Simulation summary

According to r2SCAN+D3(BJ)-ATM, a (100) slab of SrRh₂Zn₂ in I4/mmm (slab thickness = 10.6 Å) has a density of states within about 0.2 eV of the Fermi level of 0.579 states/eV per atom.
According to r2SCAN+SOC, a (100) slab of BaCuGe₃ in I4mm (slab thickness = 4.5 Å) has a density of states within about 0.2 eV of the Fermi level of 0.570 states/eV per atom.
At the DFT (r2SCAN) level, a (101̄0) slab of Pd₇Cu₄Ga in P3̄m1 (slab thickness = 7.3 Å) (remark: doubtful) shows a density of states within about 0.2 eV of the Fermi level of 0.485 states/eV per atom.
According to AM05, Pt₂AgB in P2₁/m has a density of states within about 0.2 eV of the Fermi level of 0.256 states/eV per atom.
According to DFT (PBEsol), a (100) slab of Ta₄Ir in I4/m (slab thickness = 7.1 Å) has a density of states within about 0.2 eV of the Fermi level of 0.929 states/eV per atom.
At the r2SCAN+rVV10 level, a two-dimensional structure of Ti₂STe₃ in Pm (1 layer thick) shows a density of states within about 0.2 eV of the Fermi level of 0.332 states/eV per atom.
According to optB88-vdW, a (101) slab of TaMoN in P4/nmm (slab thickness = 8.6 Å) has a density of states within about 0.2 eV of the Fermi level of 0.552 states/eV per atom.
At the DFT (PBEsol) level, a (010) slab of MgNi₂As in Cmcm (slab thickness = 9.6 Å) shows a density of states within about 0.2 eV of the Fermi level of 0.338 states/eV per atom.
According to hybrid DFT (HSE06), a (100) slab of ZrAuCu (~8 Å thick, outermost Au replaced by Pt) has a density of states within about 0.2 eV of the Fermi level of 0.393 states/eV per atom, a spin polarisation near the Fermi level of 12.34 % and a largest spin moment on one atom of 0.442 μB.
At the r2SCAN+SOC level, a (101) slab of MoCuAl₄ in P4/mmm (slab thickness = 10.1 Å) shows a density of states within about 0.2 eV of the Fermi level of 0.617 states/eV per atom.
At the DFT (r2SCAN) level, a (110) slab of TiTa₂Ru₄Al (film thickness ~9 Å) shows a density of states within about 0.2 eV of the Fermi level of 0.514 states/eV per atom.
At the DFT (PBEsol) level, the (110) surface of Li2MgIn in Fm-3m (11.7 Å film) (remark: doubtful) shows a density of states within about 0.2 eV of the Fermi level of 0.360 states/eV per atom.